First-principles data

DD-PBE0 on HSE06 geometries gives $\mathrm{Y_{Hf}}$–$\mathrm{C_{O}}$ in monoclinic hafnium(IV) oxide (charge +2, spin 1/2, on the O site with 3 Hf at a mean 2.08 Å, about C1 symmetry, nucleus: Y with 6 O at 2.14 to 2.29 Å and 1 C at 2.66 Å, part of the defect, 2.66 Å from the atom with the most spin) a spin density integrated over the atom's Voronoi cell of 0.000 electrons.